Na2Al2Te3S [P1]; r2SCAN+rVV10; computed band gap Eg: 2.54 eV
DyPaO₄ [I4₁/amd]; r2SCAN meta-GGA; bulk modulus B0: 214 GPa
W₂SiB₂(0 4 1) surface [Cmmm]; r2SCAN meta-GGA; work function φ: 4.62 eV
Sc₆CN₂ [C2/m]; r2SCAN meta-GGA; phonon-limited resistivity at 300 K along the most conductive direction (r2SCAN, with any spin-orbit correction): 20.09 micro-ohm cm
Ag₂HgSnTe₄ [I4̄]; HSE06 hybrid DFT; computed band gap Eg: 0.50 eV
CaI₂ [P3̄m1]; r2SCAN's bands fitted to HSE06's (with spin-orbit coupling); Eg of the adopted band structure in HSE06 with spin-orbit interaction: 4.06 eV
HgZn2Te3 [Cc]; r2SCAN meta-GGA; largest eigenvalue of κ_lat (r2SCAN, phonon BTE, T = 300 K): 1.92 W/m-K
KCrV₂O₇ [P2/c]; r2SCAN+U; Λ50 (r2SCAN+U phonon BTE, 300 K): 17.8 nm; Γ_4ph/Γ_total of heat-carrying phonons at 300 K (r2SCAN+U, BTE): 12.9 %
PdRhO₂ [R3̄m], temperature: 300, mass of: O, mass: 48.0; Boltzmann equation in r2SCAN, with O's mass set to 48 (remark: without scattering by electrons; metallic, and in good metals electrons carry most of the heat; the lattice part leaves out scattering by electrons, so may be too high); orientation-averaged phonon thermal conductivity at 300 K from the Boltzmann transport equation using r²SCAN and a modified mass for one element: 48.03 W/m-K; maximum directional κL at 300 K from the r2SCAN phonon Boltzmann transport equation with one element's mass modified: 52.94 W/m-K; r2SCAN BTE phonon thermal conductivity κph in the direction of poorest heat conduction at 300 K, with one element assigned a different mass: 45.57 W/m-K; lattice thermal conductivity anisotropy κ_max/κ_min at 300 K with one element's mass changed (BTE, r2SCAN): 1.16; mean phonon thermal conductivity of the isotopically pure crystal at 300 K from the Boltzmann transport equation in r2SCAN, with the mass of one element altered: 49.59 W/m-K; κph,a (300 K, r2SCAN BTE, modified mass for one atomic species): 45.57 W/m-K
MgB₄ [Pnma]; Boltzmann equation in r2SCAN; coherence fraction κC/(κP + κC) at 300 K from r2SCAN BTE calculations: 4.35 %; ratio of maximum to minimum directional lattice thermal conductivity at 300 K from the Boltzmann transport equation with the r2SCAN functional: 1.68; r2SCAN phonon thermal conductivity κph in the direction of poorest heat conduction at 300 K: 10.0 W/m-K; r2SCAN BTE mode-averaged phonon linewidth normalized by frequency at 300 K: 1.12 %; BTE-calculated mean phonon thermal conductivity κph at 300 K using the r²SCAN functional: 12.98 W/m-K
Ca₄SeS₃ [Pm3̄m], temperature: 300, grain: 20, mass of: Ca, mass: 24.3; Boltzmann equation in r2SCAN, with Ca's mass set to 24.3; orientation-averaged phonon thermal conductivity at 300 K from the Boltzmann transport equation using r²SCAN and a modified mass for one element: 16.19 W/m-K; maximum directional κL at 300 K from the r2SCAN phonon Boltzmann transport equation with one element's mass modified: 16.19 W/m-K; r2SCAN BTE phonon thermal conductivity κph in the direction of poorest heat conduction at 300 K, with one element assigned a different mass: 16.19 W/m-K; lattice thermal conductivity anisotropy κ_max/κ_min at 300 K with one element's mass changed (BTE, r2SCAN): 1.00; mean phonon thermal conductivity of the isotopically pure crystal at 300 K from the Boltzmann transport equation in r2SCAN, with the mass of one element altered: 16.85 W/m-K; average phonon linewidth-to-frequency ratio at 300 K from the r2SCAN Boltzmann transport equation with the mass of one element modified: 0.89 %
chalcopyrite ZnSiAs2 [I-42d], temperature: 300, grain: 20, mass of: Si, mass: 65.4; Boltzmann equation in r2SCAN, with Si's mass set to 65.4; mean LTC at 300 K and 20 nm grain size from BTE calculations with the r2SCAN meta-GGA after changing one element's atomic mass: 3.94 W/m-K
A15 Mo₃Ge; r2SCAN meta-GGA; relative spread of the superconducting gap over the Fermi surface (r2SCAN, with any SOC correction): 37 %; London magnetic penetration depth of the defect-free crystal (r2SCAN plus any SOC correction): 41 nm; intrinsic coherence length ξ0 (r²SCAN, SOC-corrected where applicable): 480 nm; product λ⟨ω²⟩ of EPC constant and mean square phonon frequency in r2SCAN, with any SOC correction: 273 meV²; ω_log (r2SCAN, with any SOC correction): 22.7 meV; thermodynamic critical field μ₀H_c(T = 0 K): 13 mT
Hf3Te2 [I4/mmm]; Eliashberg theory (on r2SCAN's linear response, with PBEsol's spin-orbit correction); Sommerfeld constant from r2SCAN with any spin-orbit coupling correction included: 5.85 mJ/(mol K²); anisotropic Eliashberg Tc (r2SCAN, with any spin-orbit correction): 0.3 K; r2SCAN electron-phonon coupling constant λ including any spin-orbit correction: 0.37; r2SCAN superconducting transition temperature from isotropic Eliashberg theory including any spin-orbit correction: 0.0 K; twice the first moment of the Eliashberg function α²F(ω): 43.3 meV²; ω_log (r2SCAN, with any SOC correction): 8.7 meV
Mg2Pd2Ga [Immm]; r2SCAN meta-GGA; transport spin polarization (negative if minority spins dominate): 0.00 %; smallest principal plasma frequency: 4.82 eV; maximum directional plasma frequency ωp,max: 8.50 eV; resistivity–MFP product: 11.0 10⁻¹⁶ Ω m²; ρ × λ (best axis): 7.2 10⁻¹⁶ Ω m²; worst-axis ρλ product: 19.4 10⁻¹⁶ Ω m²
TiCu₃Zn [Cmcm]; r2SCAN meta-GGA; mean atomic volume: 12.8 Å^3/atom
Mg₃WO₆(112̄0) surface [R3̄]; r2SCAN meta-GGA; surface energy per unit area: 1.13 J m⁻²
CaLaFeTaO₆ [Pc]; r2SCAN+U (remark: without scattering by spins); lattice thermal conductivity along the a axis at 300 K from the Boltzmann transport equation with r2SCAN+U: 2.97 W/m-K; lattice thermal conductivity along the b axis at 300 K (BTE, r2SCAN+U): 2.51 W/m-K; lattice thermal conductivity along the c axis at 300 K (BTE, r2SCAN+U): 2.88 W/m-K; largest eigenvalue of κ_lat (r2SCAN+U, phonon BTE, T = 300 K): 3.33 W/m-K; average lattice thermal conductivity of the isotopically pure crystal at 300 K (BTE, r2SCAN+U): 2.89 W/m-K
CuZn2AlTe4 [I-42m]; strained cells' levels (r2SCAN, without spin-orbit coupling); conduction-band deformation potential: 6.4 eV
SmFe₂Ge₂ [I4/mmm]; r2SCAN meta-GGA; G: 57 GPa; Young's modulus E: 147 GPa
BaMgTe₂ [Pnma]; r2SCAN+rVV10; mean atomic volume: 36.3 Å^3/atom
LiSnF₃ [P2₁/c]; r2SCAN+rVV10; density: 4.38 g/cm3; energy above the convex hull of competing phases: 10 meV atom⁻¹; cohesive energy: 4.29 eV atom⁻¹
NaBiO₃ [Pnma]; r2SCAN+rVV10; enthalpy of formation: -1.30 eV atom⁻¹
Y₂Mn₅Co₁₂(011̄1) surface [R3̄m]; r2SCAN meta-GGA; surface energy per unit area: 1.91 J m⁻²